Simulation summary

Formula & System & Functional & Remark & Zn 2p3/2 binding energy shift relative to the substrate peak [eV] & Initial-state contribution to the substrate-referenced zinc 2p3/2 binding-energy shift [eV] \\
\hline
hydroxylated (0001) surface of wurtzite ZnO with 5.6 bridging OH groups per nm² & surface Zn atom (bonded to 4 O; 1.3 Å below the adsorbate-free surface's top heavy atom; one of 3 alike) beside reacted AlMe3 (split into C2H6Al (on O) and CH3 (on Zn)), θ = 0.92 nm⁻² & r²SCAN ΔSCF on r²SCAN+rVV10 geometries & its lab check passed, but had no case like this; the slab has an unscreened polarization field; the slab's own field lowers the top's lines by roughly 0.2 eV against the substrate's; other products may be lower & 0.32 & 0.10 \\